DFT results

crystal	space group	system	method	remark	orbital magnetoresistance with the field perpendicular to the current (three-axis average, field × mean free path = 100 T nm) [%]	orbital magnetoresistance with the field perpendicular to the current (three-axis average, field × mean free path = 1000 T nm) [%]	orbital magnetoresistance with field parallel to current (average of three axes, B times mean free path = 100 T nm) [%]	orbital magnetoresistance with field parallel to current (average of three axes, B times mean free path = 1000 T nm) [%]
TaRuP	Pnma	r2SCAN structure, axes b < a < c	r2SCAN + Boltzmann transport with a constant mean free path	not checked against measurements	1.7	61	0.58	11
L21 AlCu2Ti	-	r2SCAN-relaxed structure	PBEsol + Boltzmann transport with a constant mean free path	not checked against measurements	0.17	9.7	0.26	14
As2CuY	P4/nmm	r2SCAN-relaxed structure	PBEsol + Boltzmann transport with a constant mean free path	not checked against measurements	1.6	54	0.74	8.2
Ge2Ta	P6_222	r2SCAN-relaxed structure	LAK + Boltzmann transport with a constant mean free path	not checked against measurements	1.4	39	0.58	15